Computed values

Within transition-state theory on ωB97M-V//r²SCAN+rVV10, the reaction N-H* + Ru(EtCp)2 → N-Ru(EtCp)* + EtCpH (Ru(EtCp)2 = bis(ethylcyclopentadienyl)ruthenium) on amorphous Si2N2O with surface coverages of 1.7 nm⁻² for NH2, 3.4 nm⁻² for OH and 3.4 nm⁻² for NH (1.18 nm² cell, gas at 10 Pa) (remark: r2SCAN+rVV10 missed its lab check on sticking probabilities; its edge-sharing tetrahedra may be unusually reactive; one patch of a glass that a learned potential made; the slab has a lower form; with estimated vibrations) is found to have an Arrhenius activation energy referenced to the adsorbed state at 250 °C of 2.50 eV, a common logarithm of the forward reaction rate coefficient (per second, from the adsorbed state) at 250 °C of -12.1, a common logarithm of the rate coefficient for the reverse process (per second) at 250 °C of 7.2 and a log10 of the reaction probability per surface collision at 250 °C of -20.6.
amidinate ligand loss from Al(CH3CH(CH2)CH3)(Me-amd)* to give Al(CH3CH(CH2)CH3)* and Me-amd* on Al/Sc-terminated Al3Sc(111) (Me-amd: N,N'-dimethylacetamidinate) was studied in rev-vdW-DF2 (remark: this method missed its lab check; DFT didn't follow the whole path), where its activation energy (Ea) relative to the adsorbed reactant state equals 0.39 eV.
A Sr atom occupying a Ga lattice site in monoclinic gallium(III) oxide (charge -1, on the Ga site with 6 O at 1.94 to 2.07 Å, atom: Ga with 4 O at 1.78 to 1.86 Å, 3.4 Å from the defect) was studied in HSE06 ΔSCF on r²SCAN geometries (remark: such values missed their lab check, which had only other elements), where its Ga 2p binding energy shift with respect to the corresponding site in the pristine bulk equals -0.51 eV and its ΔEB(Ga 2p) relative to the perfect-crystal Ga site average equals -0.46 eV.
Within rev-vdW-DF2, Co3Si [#194] is found to have an E_form of -0.26 eV/atom.